According to r2SCAN, ordered Ta0.75Nb0.25C (space group C2/m, monoclinic) has a length of lattice vector a of 10.48 angstrom, a lattice parameter b of 3.161 angstrom, a c-axis lattice parameter of 5.480 angstrom, a mass per unit volume of 12.70 g/cc, an average nearest-neighbor distance of 2.231 angstrom and a lattice angle β of the conventional cell of 100.1 degrees.